PBEsol gives the (001) surface of Cr2Fe5 (I4/mmm) (9.6 Å film) a DOS within ~0.2 eV of EF of 1.250 states/eV per atom, a spin polarization around the Fermi energy of 61.17 % and a largest atomic spin magnetic moment of 2.490 μ_B.
HSE06 predicts that the (010) face of monoclinic Sc₃Hf₂ZrN₆ (C2/m, No. 12) (d_slab = 4.8 Å) has a DOS within ~0.2 eV of EF of 0.371 states/eV per atom.
PBEsol gives the (100) surface of Pt5Al (C2/m) (5.7 Å film) a DOS within ~0.2 eV of EF of 0.800 states/eV per atom.
HSE06 gives a (110)-oriented film of Ta₃Pt₄ (about 7 Å thick, with niobium in place of the outermost tantalum) a DOS within ~0.2 eV of EF of 0.461 states/eV per atom.